| compound | system | functional | remark | activation energy (E_a) relative to the adsorbed reactant state [eV] |
|---|---|---|---|---|
| the reaction Co(CH3CH(CH3)NCHCNCH(CH3)CH3)(iPr-dad)* → Co(iPr-dad)* + CH3CH(CH3)NCHCNCH(CH3)CH3* on Co/Si-terminated CoSi2(110) | iPr-dad: 1,4-diisopropyl-1,4-diazabutadiene | rev-vdW-DF2 | this method missed its lab check | 0.87 |